Calculations on ordered MgGe0.5Si0.5O3 (Cc) (+1.2% [010] uniaxial strain) with r2SCAN meta-GGA yield a directional harmonic mean hole mass ⟨1/mh*⟩⁻¹ of 3.853 m0, an E_strained − E_unstrained of 0.483 meV atom⁻¹ and a uniaxial stress σ (positive in tension) of 1.370 GPa.
With r2SCAN meta-GGA, we obtain for ordered Mg0.5Zn0.5GeO3 (C2/c) (remark: doubtful) a directional harmonic mean hole mass ⟨1/mh*⟩⁻¹ of 2.377 m0.